Simulation summary

| formula | case | method | remark | equilibrium charge state at EF = E_VBM of monolayer WSe2 [e] | ground-state defect charge q with εF at the monolayer WSe2 conduction-band minimum [e] |
|---|---|---|---|---|---|
| O vacancy with added H near the interface of amorphous HfO2 on monolayer WSe2 | 2.0 Å into the amorphous HfO2 from interface 1 | r2SCAN+rVV10 | one site in one model; shallow levels aren't counted; the passivant doesn't stay bonded at the defect; a nearby site is lower; a lower state of another sort isn't counted; includes a wider rearrangement of the stack | 3 | 1 |